tetragonal Co2SiV (P4/mmm)
functional: r²SCAN
L* value: 79
a* (CIELAB colour): -2
color parameter b*: -2
chroma (C*ab): 3

orthorhombic Al3CuRu2 (Cmmm)
functional: r²SCAN
L* value: 75
a* (CIELAB colour): -1
color parameter b*: 8
chroma (C*ab): 8

orthorhombic Au5Ba6Pt (Cmmm)
functional: r²SCAN
L* value: 62
a* (CIELAB colour): -2
color parameter b*: -3
chroma (C*ab): 4

BaInSn (P3m1)
functional: r²SCAN
L* value: 69
a* (CIELAB colour): 6
color parameter b*: -4
chroma (C*ab): 7

FeB-type GeZr
functional: r²SCAN
L* value: 74
a* (CIELAB colour): 1
color parameter b*: 3
chroma (C*ab): 3

Ag4Al3 (P-1)
functional: r²SCAN
L* value: 88
a* (CIELAB colour): 0.00
color parameter b*: 3
chroma (C*ab): 3

orthorhombic B4Cr2Mo (Immm)
functional: r²SCAN
L* value: 79
a* (CIELAB colour): 2
color parameter b*: 7
chroma (C*ab): 7

orthorhombic AgBa2Sb (Amm2)
functional: r²SCAN+rVV10
L* value: 64
a* (CIELAB colour): -2
color parameter b*: -6
chroma (C*ab): 7

tetragonal CoLa2SrY (P4/mmm)
functional: r²SCAN
L* value: 79
a* (CIELAB colour): -5
color parameter b*: -2
chroma (C*ab): 5

tetragonal Al2PdSc3 (P4/mmm)
functional: r²SCAN
L* value: 80
a* (CIELAB colour): -2
color parameter b*: 7
chroma (C*ab): 7

tetragonal GaIrNi2 (P4/mmm)
functional: r²SCAN
L* value: 81
a* (CIELAB colour): -3
color parameter b*: 0.00
chroma (C*ab): 3

tetragonal Ge2IrRhY (I-4m2)
functional: r²SCAN
L* value: 74
a* (CIELAB colour): 2
color parameter b*: 4
chroma (C*ab): 4